Crystal & Symmetry & Case & Functional & Remark & Result \\
\hline
B3 AlSb & - & C$_{\mathrm{Sb}}$, -1 charge state, 1 × 10²⁰ defects per cm³, at 300 K within the relaxation time approximation, excluding scattering by free carriers & HSE06 (partly with r²SCAN force constants) + T-matrix and Boltzmann transport & the same calculation in r2SCAN missed its lab check on dopants that give free carriers; the defect's scattering is probably a little low & phonon frequency at 50% cumulative lattice thermal conductivity 1.1 THz; MFP below which phonons contribute 50% of the lattice thermal conductivity 620 nm \\
CN_S defect in free-standing single-layer 2H-WS$_2$ & - & - & rev-vdW-DF2 & not checked against measurements & formation energy when neutral (from graphite, N2 gas and α-S) 3.68 eV \\
Ru(0001), with a quarter layer of O in hcp hollows (2×2) & - & F atom (bonded to W, and to Ru of the surface; one of 2 alike) of intact adsorbed WF6, coverage 0.99 per nm² & RPBE ΔSCF on r²SCAN+rVV10 geometries & its lab check passed, but had no case like this; partly dissociated, with a bond stretched by over 18%; a bond of the surface opens & Fermi-referenced F 1s XPS binding energy calibrated to a single measured peak 683.28 eV \\
tetragonal Pd$_2$BaAs$_2$ & I4/mmm & relaxed using the r2SCAN functional & DFT-PBEsol & - & specific Sharvin conductance, (001) plane 0.195 ×10¹⁵ S/m²; specific Sharvin conductance, (100) plane 0.440 ×10¹⁵ S/m²; specific Sharvin conductance, (110) plane 0.481 ×10¹⁵ S/m²; specific Sharvin conductance, (101) plane 0.436 ×10¹⁵ S/m²; specific Sharvin conductance, (111) plane 0.477 ×10¹⁵ S/m² \\
a-In-Zn-O (cation ratio In:Zn = 1:3) & - & Zn atom (neighbours O at 1.92, 1.96, 1.99 and 2.04 Å; nearest metal Zn at 2.62 Å; 2.15 Å from the defect) at an O vacancy (charge +1; the missing O was bonded to 1 In and 3 Zn; nearest metals In at 1.9 Å, Zn at 2.2 Å, Zn at 2.5 Å, Zn at 2.5 Å and In at 3.3 Å) & LAK on r²SCAN geometries & a learned potential made the glass; it may ionize in a larger cell; this form is never the stable one in HSE06 & spin-up minus spin-down s-electron count in the atomic PAW sphere 0.001 electrons; p-projected spin density integrated over the atomic PAW sphere 0.002 electrons; d-orbital spin population in the atom's PAW sphere 0.012 electrons \\
HCl adsorbed on bare β-Mo2N(001) & - & coverage 0.69 per nm², intact & rev-vdW-DF2 & the surface is metastable, as it has a lower form; at best metastable, as a reacted form is lower in r2SCAN+rVV10 & shortest bond length between an Cl atom of the adsorbate and an Mo atom of the surface 2.70 Å \\
one Bi atom on suspended single-layer 1H-MoSe$_2$ with two adjacent Se2 double vacancies, each an empty column & - & - & rev-vdW-DF2 on r²SCAN+rVV10 geometries & the same calculation in r2SCAN+rVV10 missed its lab check & binding energy at the most stable site, relative to the free atom (positive = bound) 3.28 eV; saddle-point energy for permeation relative to the free atom -1.24 eV; energy relative to an adatom on the pristine sheet at its deepest site -2.89 eV; energy change from an adatom on the pristine sheet to the transition state for crossing the sheet -0.85 eV \\
amorphous SiO$_2$ surface model (OH coverage = 4.1 nm⁻²) & - & band of the rock of CH3 bonded to N (the 2nd highest in wavenumber of 4 such; 2 modes per cell) at the reacting site before the step O-H* + O-SiMe2(NMe2)* → (O)2SiMe2* + HNMe2 (earlier: SiMe2(NMe2)2 binds at O-H and loses NMe2 as HNMe2), 1.5 nm² per periodic cell & r²SCAN+rVV10 & such values missed their lab check in r2SCAN+rVV10; one small patch, and a learned potential made the glass & intensity-weighted centroid of the harmonic frequencies 1170 cm⁻¹; harmonic frequency of the deuterated isotopologue (D replacing H) 1033 cm⁻¹ \\
zincblende GaAs & F$\bar{4}$3m & Ni$_{\mathrm{i}}$, overall spin moment 1 μB when the defect charge is +1, 0 μB when it is 0, metastable arrangement when it is 0 & HISS & one vibration describes it poorly; such values missed their lab check & S$_{HR}$ in charge state +1, from the geometry of charge state 0 21; effective harmonic phonon energy of the q = +1 potential energy curve in the +1/0 configuration coordinate diagram 12 meV; S$_{HR}$ in charge state 0, from the geometry of charge state +1 69; effective harmonic phonon energy of the q = 0 potential energy curve in the +1/0 configuration coordinate diagram 10 meV \\
wurtzite ZnO & P63mc & interstitial H, charge +1, no free-carrier scattering, averaged over directions & r²SCAN + T-matrix and Boltzmann transport & this method missed its lab check on dopants that give free carriers; the defect's scattering is probably a little low; rough, as an atom is too loosely held to be harmonic & 300 K lattice thermal conductivity at a defect density of 1E17 cm-3 48.0 W/m-K; phonon thermal conductivity at room temperature and a defect density of 1 × 10¹⁸ cm⁻³ 47.2 W/m-K; 300 K lattice thermal conductivity at a defect density of 1E19 cm-3 42.5 W/m-K; 300 K lattice thermal conductivity at a defect density of 1E20 cm-3 28.3 W/m-K; phonon thermal conductivity at room temperature and a defect density of 1 × 10²¹ cm⁻³ 11.5 W/m-K \\
the Σ33 (441)[1-10] symmetric tilt grain boundary in fcc Cu & - & - & DFT-r2SCAN & this method missed its lab check; a lower structure may exist; may depend on the cell's size & interfacial energy of the grain boundary 0.845 J/m^2; V$_{exc}$ per unit area 0.18 Å \\
surface obtained from bare a-InGaZnO$_4$ by exchanging 3.4 O per nm² for 2 Br apiece & - & removal of one surface atom as InBr3(g), 1.16 nm² slab cell & RPBE//r²SCAN+rVV10 & not checked against measurements; a rebuilt layer, which a real surface needn't reach; an upper bound; one patch of a glass that a learned potential made & removal energy at the easiest site found, with any ligands taken from the surface 1.65 eV \\
reaction Ir(cod)* + O* → Ir(cyclo[CCH2CH2CHCHCH2CH2CH])* + OH* on Ir(111) & - & cod: 1,5-cyclooctadiene & harmonic transition-state theory on r²SCAN+rVV10//rev-vdW-DF2 & the same calculation in rev-vdW-DF2 missed its lab check on barriers & log10 of the site-normalized forward rate constant in s⁻¹ at unit coverages, 200 °C -1.2; log10 of the site-normalized forward rate constant in s⁻¹ at unit coverages, 300 °C 1.3; log10 of the site-normalized forward rate constant in s⁻¹ at unit coverages, 400 °C 3.1; 300 °C reverse rate constant per site at unit coverages, log10(k/s⁻¹) 1.6 \\
aqueous cleavage of the Si-C bond of SiF-CH2 at a corner of the cage Si4(CH2)6, whose other corners bear H (a cluster model of SiC) by acid hydrolysis with H3O⁺ & - & extra explicit H2O: 3, etchant: 1 mol/L, pathway: direct, no adduct & PBE0-D3(BJ)/SMD//B3LYP-D4 & this method missed its lab check; the change with temperature is unreliable; probably too high, as the hydronium must stay beside the bond & log10 of the Eyring rate constant per bond (s⁻¹) at 80 °C and 1 M etchant -16.1; log10 of the Eyring rate constant per bond (s⁻¹) at 160 °C and 1 M etchant -12.1 \\
macedonite (TiPbO$_3$) & - & N$_{\mathrm{O}}$, Wyckoff 2c, CN = 2 (Ti), d$_{avg}$ = 1.97 Å & DFT-r2SCAN & this charge state isn't settled & minimum N–O interatomic distance in charge state +3 1.26 Å; N off-site displacement, q = +3 0.21 Å \\
monoclinic Ru$_2$Y$_5$ & C2/c & r²SCAN geometry, b < c < a setting & r²SCAN+SOC + Boltzmann transport with a constant relaxation time & the same calculation in r2SCAN missed its lab check on Hall coefficients for a constant mean free path & direction-averaged ordinary low-field Hall coefficient R$_H$ at 295 K (negative for electrons) -12.0 ×10⁻¹⁰ m³/C \\
elementary step cyclo[C(CH$_2$CH$_3$)(O)CHCHCHCHCH]* + O* -> cyclo[C(CH$_2$CH$_3$)(O)CCHCHCHCH]* + OH* on the Mo(321) surface & - & - & r²SCAN+rVV10//rev-vdW-DF2 & the same calculation in rev-vdW-DF2 missed its lab check & transition-state energy relative to the separately adsorbed reactants 1.62 eV \\
amorphous Ta$_2$O$_5$ film surface with an areal OH density of 4.7/nm² & - & reaction [C4H9S]* + HfCl4 → Cl* + [C4H9S]HfCl3 at a full inhibitor layer of butanethiol (bound by BuSH + OH* → C4H9S* + H2O; 3.1 per nm²), in-plane cell area 1.27 nm² & HSE06-D3(BJ)//r²SCAN+rVV10 & not checked against measurements; in the adsorbed product the ligand only bridges to the surface; one patch of a glass that a learned potential made; the slab has a lower form & reaction energy before product desorption, relative to the separated reactants -1.12 eV \\
CH$_2$CHCHCH$_2$(a) → CH$_2$CHCHCH(a) + H(a) on the Rh(111) facet & - & - & optB88-vdW//rev-vdW-DF2 & not checked against measurements & reaction energy for separately adsorbed reactants and products -0.01 eV \\
clean TiSi$_2$(001) with the C54 structure & - & MoCl5 adsorbed on a full inhibitor layer of acetic acid (bound by AcOH → C2H3O2* + H*; 3.2 per nm²), less one molecule per cell,, in-plane cell area 1.57 nm² & transition-state theory on optB88-vdW//r²SCAN+rVV10 & not checked against measurements; the slab has a lower form; with estimated vibrations & Arrhenius desorption activation energy of the intact molecule at 400 °C 3.68 eV; base-10 logarithm of the rate constant for desorption of the intact molecule in s⁻¹ at 250 °C -16.1; base-10 logarithm of the rate constant for desorption of the intact molecule in s⁻¹ at 400 °C -8.2; base-10 logarithm of the rate constant for desorption of the intact molecule in s⁻¹ at 550 °C -3.2 \\
gaseous AsOF & - & name: fluorooxoarsenic & ωB97M-V//ωB97X-D3(BJ) & - & O 2p character of the orbital vacated on vertical ionization 75 %; F 2p character of the orbital vacated on vertical ionization 9 %; As 4s character of the orbital vacated on vertical ionization 8 %; As 4p character of the orbital vacated on vertical ionization 6 %; root-mean-square radius of the orbital emptied on vertical ionisation 1.3 Å \\
CsCl-type PdMg & Pm$\bar{3}$m & relaxed using the r2SCAN functional & DFT-r2SCAN & the lattice has imaginary phonons at 295 K in one or more functionals & average Fermi velocity 9.99 ×10⁵ m/s \\
NiAl(110) (clean surface) & - & reaction RuCp2 → C10H9Ru* + H* (by C-H scission; RuCp2 = bis(cyclopentadienyl)ruthenium), in-plane cell area 0.92 nm² & RPBE//r²SCAN+rVV10 & r2SCAN+rVV10 missed its lab check on barriers & ΔE‡ (from the adsorbed state) 1.36 eV; TS energy relative to separated reactants 1.59 eV \\
polar orthorhombic (Pca21) HfO2 with Bi on 6.25% of the cation sites and compensating vacancies on 1.56% of the O sites & - & stress-free, one quasi-random Hf30Bi2O63 cell, uniform polarization reversal with oxygen crossing the cation planes, through Pbcm & r²SCAN+rVV10 & - & anion switching displacement relative to the cations (mean) 0.695 Å; path-averaged effective charge of an anion -2.08 e \\